At the DFT (r2SCAN) level, Ge2 Pt1 Sm1 in #71 shows an E_form of -1.0 eV/atom. According to r2SCAN+rVV10, Hf3 In1 N1 in #221 has an E_form of -0.8 eV/atom. At the DFT (r2SCAN) level, C2H4N4 in #9 shows an E_form of 0.1 eV/atom. According to r2SCAN+rVV10, Bi2 Ca4 O1 in #139 has an E_form of -1.8 eV/atom. In the lab, Cu8GeS6 (Pmn21) shows a formation enthalpy of -425.9 kJ/mol (α, 298 K, EMF). According to r2SCAN+rVV10, low-temperature argyrodite Cu8GeS6 has an E_form of -0.2 eV/atom. According to r2SCAN+rVV10, AgC2O2 in P21/c has an E_form of -0.4 eV/atom. According to DFT (r2SCAN), N32 Sr32 V7 W1 in #1 has an E_form of -1.1 eV/atom. According to DFT (r2SCAN), Hf3ZrN4 in P63/mmc has an E_form of -1.9 eV/atom. At the r2SCANh level, As8 Ge15 P24 Zn16 Zr1 in #1 shows an E_form of -0.3 eV/atom. According to HSE06+D3, CaPd7Se16O40 in P-1 has an E_form of -0.7 eV/atom. According to DFT (r2SCAN), A15 Nb3Ga in #223 has an E_form of -0.2 eV/atom. At the DFT (r2SCAN) level, As8 Br1 F47 In8 in #1 shows an E_form of -2.2 eV/atom. At the DFT (r2SCAN) level, perovskite CdVO3 in Pnma shows an E_form of -2.1 eV/atom. At the r2SCAN+rVV10 level, AgCuIn2Te2S2 in C2 shows an E_form of -0.4 eV/atom. According to DFT (r2SCAN), In2 Pb1 Y1 in #123 has an E_form of -0.5 eV/atom. According to DFT (r2SCAN), Au4 Ba3 Ga4 in #71 has an E_form of -0.7 eV/atom.